First-principles data

Compound; Space group; System; Method; Result
Sr2ZrRuO6; C2/m; -; MACE-MPA-0 (machine-learned potential); "polycrystalline shear modulus in the Voigt-Reuss-Hill approximation 54.32 GPa; E_Hill 145.8 GPa; Poisson's ratio (Voigt–Reuss–Hill average) 0.342; longitudinal wave velocity of the polycrystalline aggregate 6.294 km s⁻¹; vt (polycrystal) 3.084 km s⁻¹; Debye temperature ΘD from the average sound velocity 433.4 K"
MoC2; I4/mmm, tetragonal; -; DFT (PBEsol); "DOS at the Fermi level 0.535 states/eV per atom; average Fermi velocity 5.738 10⁵ m/s"
MgSe; P6_3mc, hexagonal; shear strain of +3.6% between the [11-20] and [1-100] directions; DFT (PBE); "average nearest-neighbor distance 2.589 Å; smallest first-neighbour distance of magnesium 2.586 Å; maximum distance from Mg to its first-shell neighbors 2.603 Å"
CoNiSi4; R-3m, rhombohedral; -; DFT (PBE); density of electronic states g(E) within roughly 0.2 eV on either side of the Fermi level 0.191 states/eV per atom